DFT results

1. FeGa$_2$O$_4$ in I4$_1$/amd, start: r²SCAN: DFT (r2SCAN) band gap of the r2SCAN starting point for G0W0 0.14 eV
2. LiNiO$_2$ in P2$_1$/c, start: r²SCAN: DFT (r2SCAN) band gap of the r2SCAN starting point for G0W0 0.45 eV
3. ZnMn(CO$_3$)$_2$ in R-3, start: r²SCAN: DFT (r2SCAN) band gap of the r2SCAN starting point for G0W0 3.44 eV
4. NaMnF4 in C2/m, start: r²SCAN: DFT (r2SCAN) band gap of the r2SCAN starting point for G0W0 1.73 eV